Computed values

## interstitial C close to the interfaces between SiO$_2$ and both polar basal faces of 4H-SiC (model 3), 3.6 Å into the 4H-SiC from interface 2, the C face, (000-1), of 4H-SiC against SiO2, bonded to 1 C + 3 Si at charge +2, bonded to 1 C + 3 Si at charge -2
HISS results
remark: one site in one model; includes a wider rearrangement of the stack; its depth differs with its charge; the same calculation in HSE06 missed its lab check
effective correlation energy U (charge 0): 0.08 eV